Computed values

- tetragonal Mn<sub>4</sub>Ru<sub>2</sub>AlGa<sub>5</sub> [I4mm]: GGA-PBEsol (remark: not the ground state; doubtful: it relaxed to a cell whose proportions differ from the given one's by over 8%) energy of mixing from Mn2RuAl3 and Mn2RuGa3 in the P4/mmm structure -8.772 meV/atom, Poisson's ratio (Hill average) 0.333, longitudinal speed of sound in a polycrystal 5.455 km/s, transverse speed of sound in a polycrystal 2.732 km/s, elastic Debye temperature 390.0 K
- tetragonal Mn<sub>2</sub>RuAl<sub>2</sub>Ga [I4mm]: PET-OMat-S (machine-learned potential) (remark: doubtful: the cell and its end members may not have kept one structure) energy of mixing from Mn2RuAl3 and Mn2RuGa3 in the P4/mmm structure -2.856 meV/atom